Compound & Symmetry & Method & Volume per atom [Å³ per atom] \\
\hline
cubic InScO$_{3}$ & Pm$\bar{3}$m & DFT (PBE) & 13 \\